Compound	Space group	Case	Functional	Remark	Result
tetragonal HfGaAl	No. 129	-	AM05	-	density of states within about 0.4 eV of the Fermi level 0.401 states/eV per atom
orthorhombic Sr$_2$CdPAs	No. 36	-	PET-MAD-S 1.6+D3(BJ) (machine-learned potential)	-	lowest optical phonon at the zone centre (negative if imaginary) 70.45 cm⁻¹
LuTlS2	R-3m	Cd substituting for Tl, 1 in 7	HSE06	-	computed widest gap near the Fermi level 0.504 eV; computed gap between filled and empty levels 0.278 eV; net spin moment of the cell 1 μB; largest spin moment on one atom 0.313 μB
Pb2HgS3	C2/m	-	r²SCAN	-	computed smallest direct gap 1.258 eV
AcOBr	P4/nmm	(100) surface, 4.3 Å film	HSE06	-	surface energy 0.40 J/m²
orthorhombic BaCaZnAs$_2$(0 1 0) slab	No. 36	8.5 Å slab	r²SCAN	-	electron affinity 1.53 eV
monoclinic ordered TiSi$_{1.25}$Ge$_{0.75}$	No. 8	-	PBEsol	doubtful: the average over energy may be far from the value at the Fermi level itself, and can even change the other way	density of states within about 0.4 eV of the Fermi level 0.307 states/eV per atom
trigonal ZrMoSeTe$_3$	No. 156	$\mathrm{P_{Te}}$ center (site 3 of 3), 1 in every 12 substituted	r2SCAN+SOC	doubtful: it includes the strain energy of another functional's geometry	substitution energy 1.11 eV